Computed values

Formula & Symmetry & System & Functional & Result \\
\hline
CuAl$_2$ & I4/mcm & random substitution of aluminum by indium, c = 6.2/100 per lattice site, or 9% relative to Al sites only & DFT-PBEsol & typical In–In nearest-neighbor distance 3.81 Å; typical nearest-neighbor distance from In to Cu 2.65 Å; typical nearest-neighbor distance from In to Al 2.82 Å; typical Cu–Cu nearest-neighbor distance 2.42 Å; typical nearest-neighbor distance from Cu to Al 2.54 Å; typical Al–Al nearest-neighbor distance 2.72 Å \\
TiSi$_2$ & Fddd & random substitution of silicon by indium, c = 11.9/100 per lattice site, or 18% relative to Si sites only & DFT-PBEsol & typical In–In nearest-neighbor distance 2.93 Å; typical nearest-neighbor distance from In to Ti 2.70 Å; typical nearest-neighbor distance from In to Si 2.70 Å; typical Ti–Ti nearest-neighbor distance 3.12 Å; typical nearest-neighbor distance from Ti to Si 2.54 Å; typical Si–Si nearest-neighbor distance 2.53 Å \\